With r2SCAN meta-GGA, we obtain for an O atom (bonded to 2 Ga and 1 Zn; 2.99 Å from the defect) at an O vacancy (charge +2; the missing O was bonded to 2 In and 2 Zn; nearest metals In at 2.0 Å, Zn at 2.2 Å, Zn at 2.3 Å, Ga at 3.4 Å and Ga at 3.8 Å) in InGaZnO4 (amorphous, low density, 5.24 g/cm³) (remark: such values missed their lab check; a learned potential made the glass; includes a lasting rearrangement of the glass) a ¹⁷O quadrupolar coupling constant C_Q of 3.99 MHz and a ηQ of 0.54.